trigonal CaMg2Sb2(10-11) slab (space group No. 164), t_film = 7.1 Å; r2SCAN; specific surface energy 0.78 J m-2
monoclinic Hf2ZrC2N (space group No. 10); PW91 (remark: doubtful: it includes the strain energy of another functional's geometry); formation energy referenced to the P2/m phases of Hf2ZrN3 and Hf2ZrC3 -56.91 meV/atom